[revM06] ordered Hg0.25Zn0.75S0.75Te0.125Se0.125 in No. 6 (remark: doubtful: it includes the strain energy of another functional's geometry): enthalpy of mixing ΔH_mix from the R3m end members HgZn3S3Te and HgZn3S3Se = 0.223 meV atom⁻¹